{"compound": "Mg2AsN3", "space_group": "Cmc2_1", "system": "hydrogen interstitial defect", "method": "DD-RSH-CAM", "ε(-1/+1) − Ev [eV]": 3.89, "Ec − ε(-1/+1) [eV]": 1.06}
{"compound": "NaCaSiO4H", "space_group": "P2_1", "system": "phosphorus-on-silicon substitution", "method": "HSE06", "ε(-1/+1) − Ev [eV]": 5.24, "Ec − ε(-1/+1) [eV]": 1.06}
{"compound": "aluminium vanadate", "space_group": "P-1", "system": "erbium-on-vanadium substitution, 2i site at (0.2, 0.1, 0.84)", "method": "HSE06", "remark": "4f levels left out", "ε(-2/-1) − Ev [eV]": 2.67, "Ec − ε(-2/-1) [eV]": 2.04}
{"compound": "coesite (silicon dioxide)", "system": "aluminum-on-silicon substitution, 8f site, fractional coordinates 0.22, 0.41, 0.46", "method": "DD-RSH-CAM", "ε(-1/0) − Ev [eV]": 3.26, "Ec − ε(-1/0) [eV]": 7.25}
{"compound": "TiLiF5", "space_group": "C2/c", "system": "interstitial lithium", "method": "HSE06", "remark": "further charges may be stable", "ε(0/+1) − Ev [eV]": 5.46, "Ec − ε(0/+1) [eV]": 0.91}
{"compound": "calcium tungsten oxide", "space_group": "I4_1/a", "system": "hydrogen interstitial defect", "method": "DD-RSH-CAM", "ε(0/+1) − Ev [eV]": 4.90, "Ec − ε(0/+1) [eV]": 2.43, "ε(-1/0) − Ev [eV]": 5.92, "Ec − ε(-1/0) [eV]": 1.41}
{"compound": "MgCa2Li4Si2N6", "space_group": "C2/m", "system": "copper-on-magnesium substitution", "method": "HSE06", "ε(0/+1) − Ev [eV]": 0.82, "Ec − ε(0/+1) [eV]": 3.77, "ε(-1/0) − Ev [eV]": 2.38, "Ec − ε(-1/0) [eV]": 2.21}
{"compound": "barium tetratitanate", "space_group": "Pmmn", "system": "nitrogen-on-oxygen substitution, reduced coordinates (0.25, 0.6, 0.94), position 4e", "method": "HSE06", "ε(+2/+3) − Ev [eV]": 1.51, "Ec − ε(+2/+3) [eV]": 2.94}
{"compound": "baddeleyite (zirconium dioxide)", "system": "gallium-on-zirconium substitution neighboring an yttrium-on-zirconium substitution", "method": "PBE0", "remark": "the host may rearrange around Ga_Zr–Y_Zr(0)", "ε(-2/0) − Ev [eV]": 1.83}
{"compound": "Te2Se", "space_group": "P6_3mc", "system": "bromine-on-selenium substitution", "method": "HSE06", "ε(0/+1) − Ev [eV]": 0.80, "Ec − ε(0/+1) [eV]": 0.00}
{"compound": "BaP8", "space_group": "P-1", "system": "Ba vacancy", "method": "r2SCAN with HSE06 band edges", "remark": "further charges may be stable", "ε(-2/-1) − Ev [eV]": 0.31, "Ec − ε(-2/-1) [eV]": 1.13}
{"compound": "potassium disilicate", "space_group": "Cc", "system": "hydrogen interstitial defect", "method": "HSE06", "ε(-1/+1) − Ev [eV]": 4.51, "Ec − ε(-1/+1) [eV]": 1.66}
{"compound": "Bi2Se2S", "space_group": "R3m", "system": "fluorine-on-selenium substitution, crystallographic site 3a located at 0, 0, 0.39", "method": "HSE06", "ε(0/+1) − Ev [eV]": 1.11, "Ec − ε(0/+1) [eV]": 0.00}
{"compound": "AlGeO3", "space_group": "P-31m", "system": "carbon-on-oxygen substitution", "method": "r2SCAN with HSE06 band edges", "ε(+2/+4) − Ev [eV]": 0.03, "Ec − ε(+2/+4) [eV]": 5.01, "ε(+1/+2) − Ev [eV]": 1.20, "Ec − ε(+1/+2) [eV]": 3.83, "ε(0/+1) − Ev [eV]": 1.46, "Ec − ε(0/+1) [eV]": 3.57}
{"compound": "Ta3LaO9", "space_group": "Pnma", "system": "interstitial tantalum", "method": "DD-RSH-CAM", "ε(+3/+5) − Ev [eV]": 3.47, "Ec − ε(+3/+5) [eV]": 1.82}
{"compound": "Al2Ag2TeS3", "space_group": "C2", "system": "aluminum-site vacancy", "method": "r2SCAN with HSE06 band edges", "ε(+2/+3) − Ev [eV]": 0.17, "Ec − ε(+2/+3) [eV]": 2.43, "ε(+1/+2) − Ev [eV]": 0.31, "Ec − ε(+1/+2) [eV]": 2.29, "ε(0/+1) − Ev [eV]": 0.77, "Ec − ε(0/+1) [eV]": 1.83}